Computed values

Task: estimate the r²SCAN+rVV10 result for the etch step (*N)(*O)2Si(NH2) + HCl(g) → (*N)(*O)SiCl(NH2) + *OH (HCl breaking the Si-O back bond) on amorphous Si₂N₂O surface bearing 1.7 NH₂ groups, 3.4 OH groups and 3.4 NH groups per square nanometer (at the silicon atom that originally has 1.63 and 1.64 Å Si-O bonds and 1.71 and 1.72 Å Si-N bonds, losing the 1.63 Å bond, 1.18 nm² per cell) (remark: one patch of a glass that a learned potential made; one site of one small amorphous model; the saddle covers only a later part of the step; the surface is metastable, as it has a lower form).
Answer: Si-Cl distance at the transition state (a bond that the reaction forms) 2.34 Å, O-H distance at the transition state (a bond that the reaction forms) 0.97 Å, scissile Cl–H bond length in the transition structure 2.43 Å and scissile Si–O bond length in the transition structure 1.95 Å